First-principles data

FePdNi (Ama2)
functional: r2SCAN
remark: doubtful: it includes the strain energy of another functional's geometry
total energy with respect to the Amm2 structure: 5.93 meV per atom

HgSnSeTe (P4/mmm)
functional: vdW-DF3-opt2
remark: doubtful: it includes the strain energy of another functional's geometry
total energy with respect to the Amm2 structure: -96.05 meV per atom

LaAuCu2 (R3m)
functional: optB88-vdW
remark: doubtful: it includes the strain energy of another functional's geometry
total energy with respect to the Amm2 structure: 44.00 meV per atom

SnGe (P63mc)
functional: MS2
remark: doubtful: it includes the strain energy of another functional's geometry
total energy with respect to the Amm2 structure: -75.92 meV per atom